Simulation summary

We ran DD-RSH-CAM on lanthanum replacing carbon (La_{C}) in 3C-SiC in F4̄3m (remark: this charge state isn't settled) and found that its distance from the La atom to its nearest neighbour, Si (charge +5) is 2.64 Å, its displacement of the La atom from the lattice site (charge +5) is 0.30 Å, its distance from the La atom to its nearest neighbour, C (charge +4) is 2.63 Å, its displacement of the La atom from the lattice site (charge +4) is 0.55 Å, its distance from the La atom to its nearest neighbour, Si (charge +3) is 2.53 Å and its displacement of the La atom from the lattice site (charge +3) is 0.92 Å.

When lanthanum replacing germanium (La_{Ge}) in zinc-blende Ge₀.₅Si₀.₅ is calculated with DFT (r2SCAN), the distance from the La atom to its nearest neighbour, Si (charge +1) is 2.79 Å, the displacement of the La atom from the lattice site (charge +1) is 1.22 Å, the distance from the La atom to its nearest neighbour, Si (charge 0) is 2.79 Å, the displacement of the La atom from the lattice site (charge 0) is 1.18 Å, the distance from the La atom to its nearest neighbour, Si (charge -1) is 2.78 Å and the displacement of the La atom from the lattice site (charge -1) is 1.16 Å.